First-principles data

Al₄As₃P (P4̄3m) / RPBE / one-third of the trace of the high-frequency dielectric tensor: 9.033 / orientationally averaged refractive index in the long-wavelength limit: 3.005 / birefringence (ne − no): 0.000
MgCd4Se5 (R3m) / DFT-PBE (remark: doubtful) / one-third of the trace of the high-frequency dielectric tensor: 7.317 / orientationally averaged refractive index in the long-wavelength limit: 2.705